Simulation summary

* the reaction WH(Cp)* → WH* + (Cp)* on W(110): harmonic transition-state theory on optB88-vdW//rev-vdW-DF2 (remark: the same calculation in rev-vdW-DF2 missed its lab check on barriers) log10 of the forward rate constant in s⁻¹ at 200 °C 5.5, log10 of the forward rate constant in s⁻¹ at 300 °C 6.7, log10 of the forward rate constant in s⁻¹ at 400 °C 7.5, lg(k_rev/s⁻¹) at 300 °C, site-normalised, unit coverages 11.4
* H–Ta pair (neutral atoms, isolated), state: lowest found, ratio: interaction energy / unscreened nuclear repulsion energy: scalar-relativistic r²SCAN (remark: not checked against measurements) screening function Φ(R = 0.3 Å) 0.140, screening function Φ(R = 0.35 Å) 0.112, screening function Φ(R = 0.4 Å) 0.0910
* amorphous SiO2 of low density, one Cl2 molecule: r²SCAN+rVV10 (remark: not checked against measurements; the glass is a bond-switching model) activation energy for permeation, from the gas phase to the top of the easiest path through the glass (median of 5 cells) -0.10 eV, zero-point-corrected permeation barrier (maximum along the most favorable pathway through the glass, referenced to the isolated gas-phase species, median of 5 simulation cells) -0.07 eV, median migration energy E_m of 5 model cells (deepest site to the peak of the lowest-barrier path across the glass) 0.41 eV, zero-point-corrected migration barrier (maximum along the most favorable pathway through the glass, referenced to the deepest site, median of 5 simulation cells) 0.42 eV
* XeF2⁺ formation from gas-phase XeF3 (e⁻ + XeF3 → XeF2⁺ + F + 2e⁻): r²SCAN-D4//ωB97X-D3(BJ) (remark: not checked against measurements) thermochemical threshold at 0 K 12.56 eV
* a free-standing (011) film of 8 cation layers cut from polar orthorhombic (Pca21) Hf0.5Zr0.5O2, polar axis c, Hf and Zr in alternate planes, with 3 HF taken up on each face per 37 Å² cell: r²SCAN+rVV10 (remark: not checked against measurements) (d_1,2 − d_bulk)/d_bulk for cation planes numbered from the +P face -7.0 %, (d_2,3 − d_bulk)/d_bulk for cation planes numbered from the +P face 2.5 %, (d_3,4 − d_bulk)/d_bulk for cation planes numbered from the +P face 0.4 %, (d_4,5 − d_bulk)/d_bulk for cation planes numbered from the +P face 1.9 %, (d_5,6 − d_bulk)/d_bulk for cation planes numbered from the +P face -0.8 %, (d_6,7 − d_bulk)/d_bulk for cation planes numbered from the +P face 0.8 %
* wurtzite AlN with B on 20.8% of the cation sites, stress-free, one quasi-random Al38B10N48 cell, single domain: DFT-PBEsol (remark: not checked against measurements) elastic stiffness C11 420 GPa, elastic stiffness C12 147 GPa, elastic stiffness C13 121 GPa, elastic stiffness C33 390 GPa, elastic stiffness C44 126 GPa
* cubic BP (boron phosphide) (space group No. 216), vacancy-type Frank partial dislocation, Burgers vector 1/3⟨111⟩, line along ⟨110⟩, fault plane (111), core structure: 5/7 ring, with every atom fourfold, dipole array with cores 13 Å apart: DFT (r2SCAN) (remark: this method missed its lab check; the cell has little or no gap, so it may not be converged; the structures' cores lie at unlike spacings) core energy relative to the lowest-energy core structure in r2SCAN, average of the B and P cores 0.360 eV/Å
* gas-phase reaction BiCl2(SMe) → BiCl2 + SMe: a collision-limit estimate on CCSD(T)//PBE0-D3(BJ) (remark: not checked against measurements) log10 of an upper bound on the high-pressure rate constant in s⁻¹ at 200 °C -5.2, log10 of an upper bound on the high-pressure rate constant in s⁻¹ at 300 °C -1.1, log10 of an upper bound on the high-pressure rate constant in s⁻¹ at 400 °C 1.8
* H-loss step CH3C* → CH2C* + H* on the ScSi(010) slab (Sc/Si-terminated, bulk cell edges c < a < b): rev-vdW-DF2 (remark: this method missed its lab check) E_TS − E_IS, with the adsorbed reactant as initial state 0.89 eV
* amorphous In-Ga-Zn oxide (In:Ga:Zn = 2:1:3), O atom (neighbours Ga at 1.87 Å (which has 4 O), Zn at 2.13 Å (4 O), In at 2.20 Å (5 O), In at 2.26 Å (4 O); 2.77 Å from the defect) at an O vacancy (charge +1; the missing O was bonded to 2 In and 1 Zn; nearest metals In at 2.1 Å, In at 2.3 Å, Zn at 2.3 Å, In at 3.0 Å and In at 3.2 Å): LAK on r²SCAN geometries (remark: not checked against measurements; a learned potential made the glass; this form is never the stable one in HSE06) Fermi contact coupling A_iso of ¹⁷O -61.4 MHz, smallest-magnitude principal component of the oxygen-17 hyperfine interaction -51.5 MHz, principal ¹⁷O HFCC (middle in magnitude) -51.8 MHz, principal ¹⁷O HFCC (largest in magnitude) -80.8 MHz
* the gas-phase dissociation Ge(vinyl)3 → Ge(vinyl)2 + C2H3: r²SCAN-D4//ωB97X-D3(BJ) (remark: not checked against measurements) dissociation energy at 0 K 2.34 eV
* non-crystalline Al2O3 with 7.2 surface OH groups per square nanometer, tetrakis(dimethylamido)zirconium adsorbed, 1.11 nm² slab cell, gas phase at 10 Pa: transition-state theory on HSE06-D3(BJ)//r²SCAN+rVV10 (remark: not checked against measurements; crowded by its periodic images; includes a surface proton's move; one patch of a glass that a learned potential made; the slab has a lower form) lg θ_eq for molecular adsorption at 250 °C, with no reactions considered -0.6
* the transition state of the gas-phase addition OsO4 + BH3 → OsH(O)3(BH2O), singlet path, step 2 of 2: ωB97X-D3(BJ) B–H distance (bond broken in the reaction) 1.81 Å, Mayer bond index of the B-H bond that the reaction cleaves 0.19, separation of the osmium and hydrogen atoms between which the reaction forms a bond 1.71 Å, Mayer bond order of the new Os–H bond made by the reaction 0.67, separation of the boron and oxygen atoms between which the reaction forms a bond 1.40 Å, Mayer bond order of the new B–O bond made by the reaction 1.01
* hydroxylated m-ZrO2(-111) slab carrying 4.5 bridging OH per nm², reaction O-H* + MoO2Cl2 → O-MoO2Cl* + HCl at a full inhibitor layer of trimethoxy(propyl)silane (bound by Si(nPr)(OMe)3 + H* → SiC5H13O2* + CH4O; 2.3 per nm²), less one molecule per cell,, 1.33 nm² slab cell, gas phase at 10 Pa: transition-state theory on optB88-vdW//r²SCAN+rVV10 (remark: not checked against measurements; with estimated vibrations) Arrhenius activation energy for product desorption into the gas phase at 400 °C 0.45 eV, log10 of the desorption rate constant of the gaseous product in s⁻¹ at 400 °C 11.9
* w-aluminum nitride, vacancy-hafnium pair (Va_{Al}–Hf_{Al}), minimum-energy configuration at every charge state: DFT (r2SCAN) (remark: not checked against measurements) lowest eigenvalue of the elastic dipole tensor in charge state -2, with the Fermi level at the VBM (positive for lattice expansion) -12.4 eV, intermediate principal component of the defect elastic dipole in charge state -2, Fermi energy at the valence-band maximum, positive for a defect that expands the host 26.8 eV, maximum eigenvalue of the elastic dipole tensor P_ij for q = -2 and E_F = E_VBM (positive = expansive) 29.9 eV
* SiCl2CH3 adsorbed on Si-terminated C54-TiSi2(111): rev-vdW-DF2 (remark: this method missed its lab check) formation energy w.r.t. CH4(g) + SiH4(g) + HCl(g) + H2(g) -2.20 eV